First-principles data

We ran HSE06 on a pair made of substitutional Hf on the Al site and substitutional O on the N site (Hf_Al–O_N) in wurtzite aluminum nitride (P6_3mc, hexagonal) (charge +1, spin 1/2, about C1 symmetry, nucleus: O with 3 Al at 1.86 to 2.02 Å and 1 Hf at 2.13 Å, part of the defect, 2.13 Å from the atom with the most spin) and found that its principal ¹⁷O hyperfine value (smallest in size) is -60.6 MHz, its principal ¹⁷O hyperfine value (middle in size) is -61.0 MHz, its principal ¹⁷O hyperfine value (largest in size) is -91.3 MHz and its core-polarization part of the isotropic ¹⁷O hyperfine coupling is 6.58 MHz.
When substitutional Pd on the Hf site (Pd_Hf) in monoclinic hafnium oxide (charge +1, spin 1/2, about C1 symmetry, nucleus: O with 3 Hf at 2.04 to 2.18 Å, 2.72 Å from the atom with the most spin) is calculated with HSE06, the principal ¹⁷O hyperfine value (smallest in size) is -0.77 MHz, the principal ¹⁷O hyperfine value (middle in size) is -1.14 MHz, the principal ¹⁷O hyperfine value (largest in size) is -28.1 MHz and the core-polarization part of the isotropic ¹⁷O hyperfine coupling is 7.53 MHz.
When Mo on Al's site in alpha-Al2O3 (R-3c) (charge +2, spin 1/2, about C1 symmetry, nucleus: O with 3 Al at 1.89 to 2.05 Å and 1 Mo at 1.93 Å, 1.93 Å from the atom with the most spin) is calculated with HSE06, the principal ¹⁷O hyperfine value (smallest in size) is 7.88 MHz, the principal ¹⁷O hyperfine value (middle in size) is 9.94 MHz, the principal ¹⁷O hyperfine value (largest in size) is -25.3 MHz and the core-polarization part of the isotropic ¹⁷O hyperfine coupling is 7.23 MHz.
We ran HSE06 on a pair made of substitutional Ga on the Hf site and substitutional La on the Zr site (Ga_Hf–La_Zr) in HfZrO4 (HZO) (Pc, monoclinic) (polar orthorhombic phase, Hf and Zr in alternate (001) planes, charge -1, spin 1/2, about C1 symmetry, nucleus: O with 1 Hf at 2.12 Å, 1 O at 2.13 Å and 2 Zr at 2.15 to 2.19 Å, with the most spin) (remark: this charge is never the stable one) and found that its principal ¹⁷O hyperfine value (smallest in size) is 13.2 MHz, its principal ¹⁷O hyperfine value (middle in size) is 14.3 MHz, its principal ¹⁷O hyperfine value (largest in size) is -236 MHz and its core-polarization part of the isotropic ¹⁷O hyperfine coupling is 71.6 MHz.
We ran HSE06 on substitutional Tc on the Ge site (Tc_Ge) in rutile germanium dioxide (charge -1, spin 1, about D2h symmetry, nucleus: O with 3 Ge at 1.85 to 1.93 Å, 3.47 Å from the atom with the most spin, mean of 4 alike) and found that its principal ¹⁷O hyperfine value (smallest in size) is -0.33 MHz, its principal ¹⁷O hyperfine value (middle in size) is -0.57 MHz, its principal ¹⁷O hyperfine value (largest in size) is -1.26 MHz and its core-polarization part of the isotropic ¹⁷O hyperfine coupling is -0.01 MHz.
When a pair made of substitutional Zr on the Si site and interstitial O (Zr_Si–O_i) in α-quartz silica (charge -1, spin 1/2, about C1 symmetry, nucleus: O with 1 Si at 1.79 Å, 1 O at 2.04 Å and 1 Zr at 2.06 Å, part of the defect and with the most spin) is calculated with HSE06, the principal ¹⁷O hyperfine value (smallest in size) is 65.5 MHz, the principal ¹⁷O hyperfine value (middle in size) is 66.2 MHz, the principal ¹⁷O hyperfine value (largest in size) is -225 MHz and the core-polarization part of the isotropic ¹⁷O hyperfine coupling is 83.7 MHz.
When a pair made of substitutional N on the O site and substitutional N on the O site (N_O–N_O) in cubic yttrium oxide (Ia-3, cubic) (charge +3, spin 1/2, about C1 symmetry, nucleus: O with 4 Y at 2.15 to 2.39 Å, 4.01 Å from the atom with the most spin) is calculated with HSE06, the principal ¹⁷O hyperfine value (smallest in size) is 0.53 MHz, the principal ¹⁷O hyperfine value (middle in size) is 0.78 MHz, the principal ¹⁷O hyperfine value (largest in size) is -3.83 MHz and the core-polarization part of the isotropic ¹⁷O hyperfine coupling is 1.13 MHz.
When vanadium (V, which isn't a vacancy) on La's site in hexagonal La2O3 (P-3m1) (charge 0, spin 1, about C3v symmetry, nucleus: O with 1 V at 1.97 Å and 3 La at 2.36 Å, 1.97 Å from the atom with the most spin) is calculated with HSE06, the principal ¹⁷O hyperfine value (smallest in size) is -1.96 MHz, the principal ¹⁷O hyperfine value (middle in size) is -1.96 MHz, the principal ¹⁷O hyperfine value (largest in size) is 6.26 MHz and the core-polarization part of the isotropic ¹⁷O hyperfine coupling is 2.50 MHz.
When a pair made of substitutional Ti on the Ga site and a Ga vacancy (Ti_Ga–V_Ga) in monoclinic gallium oxide (charge +1, spin 1/2, on the Ga site with 4 O at a mean 1.84 Å and the Ga site with 4 O at a mean 1.84 Å, about C2 symmetry, nucleus: O with 2 Ga at 1.98 to 1.99 Å, with the most spin, mean of 2 alike) is calculated with HSE06 (remark: the ground state is unsure; may be spin-contaminated), the principal ¹⁷O hyperfine value (smallest in size) is 90.4 MHz, the principal ¹⁷O hyperfine value (middle in size) is 93.2 MHz, the principal ¹⁷O hyperfine value (largest in size) is -316 MHz and the core-polarization part of the isotropic ¹⁷O hyperfine coupling is 116 MHz.
We ran HSE06 on substitutional Co on the Hf site (Co_Hf) in hafnon (hafnium silicate) (charge 0, spin 5/2, about Cs symmetry, nucleus: O with 1 Si at 1.66 Å and 1 Hf at 2.15 Å, 2.78 Å from the atom with the most spin) and found that its principal ¹⁷O hyperfine value (smallest in size) is 13.6 MHz, its principal ¹⁷O hyperfine value (middle in size) is 13.8 MHz, its principal ¹⁷O hyperfine value (largest in size) is -56.7 MHz and its core-polarization part of the isotropic ¹⁷O hyperfine coupling is 19.4 MHz.
When Cr on Zr's site in monoclinic ZrO2 (P21/c) (charge -1, spin 3/2, about C1 symmetry, nucleus: O with 1 Cr at 2.05 Å and 2 Zr at 2.06 to 2.14 Å, 2.05 Å from the atom with the most spin) is calculated with HSE06, the principal ¹⁷O hyperfine value (smallest in size) is 1.86 MHz, the principal ¹⁷O hyperfine value (middle in size) is 2.84 MHz, the principal ¹⁷O hyperfine value (largest in size) is 6.07 MHz and the core-polarization part of the isotropic ¹⁷O hyperfine coupling is -0.32 MHz.
When N on O's site next to S on O's site in wurtzite ZnO (P63mc) (charge 0, spin 1/2, about Cs symmetry, nucleus: O with 4 Zn at 1.97 to 1.99 Å, 3.13 Å from the atom with the most spin, mean of 2 alike) is calculated with HSE06, the principal ¹⁷O hyperfine value (smallest in size) is -4.53 MHz, the principal ¹⁷O hyperfine value (middle in size) is -4.63 MHz, the principal ¹⁷O hyperfine value (largest in size) is -19.3 MHz and the core-polarization part of the isotropic ¹⁷O hyperfine coupling is 4.02 MHz.
We ran HSE06 on Ir on Ga's site in InGaZnO4 (P2/m) (Ga and Zn ordered in rows, charge 0, spin 1, about Cs symmetry, nucleus: O with 1 Ga at 1.86 Å, 1 Zn at 1.99 Å and 1 Ir at 2.02 Å, 2.02 Å from the atom with the most spin, mean of 2 alike) and found that its principal ¹⁷O hyperfine value (smallest in size) is -13.0 MHz, its principal ¹⁷O hyperfine value (middle in size) is -25.5 MHz, its principal ¹⁷O hyperfine value (largest in size) is -29.1 MHz and its core-polarization part of the isotropic ¹⁷O hyperfine coupling is 6.38 MHz.
When a pair made of substitutional N on the P site and substitutional O on the P site (N_P–O_P) in 3C-gallium phosphide (charge 0, spin 1/2, about Cs symmetry, nucleus: O with 3 Ga at 1.98 to 2.00 Å, part of the defect, 3.08 Å from the atom with the most spin) is calculated with HSE06, the principal ¹⁷O hyperfine value (smallest in size) is -85.6 MHz, the principal ¹⁷O hyperfine value (middle in size) is -85.8 MHz, the principal ¹⁷O hyperfine value (largest in size) is -103 MHz and the core-polarization part of the isotropic ¹⁷O hyperfine coupling is 2.80 MHz.
When substitutional Tc on the Ti site (Tc_Ti) in rutile titanium dioxide (P4_2/mnm, tetragonal) (charge -2, spin 3/2, about Cs symmetry, nucleus: O with 2 Ti at 1.93 to 1.95 Å and 1 Tc at 2.00 Å, 2.0 Å from the atom with the most spin) is calculated with HSE06 (remark: this charge is never the stable one), the principal ¹⁷O hyperfine value (smallest in size) is -0.06 MHz, the principal ¹⁷O hyperfine value (middle in size) is -0.21 MHz, the principal ¹⁷O hyperfine value (largest in size) is 3.64 MHz and the core-polarization part of the isotropic ¹⁷O hyperfine coupling is 1.30 MHz.
We ran HSE06 on substitutional Y on the Sn site (Y_Sn) in rutile tin dioxide (charge 0, spin 1/2, about Cs symmetry, nucleus: O with 3 Sn at 2.06 to 2.10 Å, 2.84 Å from the atom with the most spin, mean of 2 alike) and found that its principal ¹⁷O hyperfine value (smallest in size) is 2.08 MHz, its principal ¹⁷O hyperfine value (middle in size) is 2.37 MHz, its principal ¹⁷O hyperfine value (largest in size) is -11.9 MHz and its core-polarization part of the isotropic ¹⁷O hyperfine coupling is 3.67 MHz.